Simulation summary

Formula  Space group  System  Theory  Remark  Total spin magnetic moment of the cell [μ_B]  Largest atomic spin magnetic moment [μ_B]
Rb2PoBr6  Fm-3m  In substituting for Po, 1 in 4  DFT-LDA  doubtful  0.449  0.051